DFT results

We ran DFT (r2SCAN) on Hf₅B₁₂ (hafnium boride) (R3̄m, no. 166) and found that its net magnetization is 0.00 μB/atom.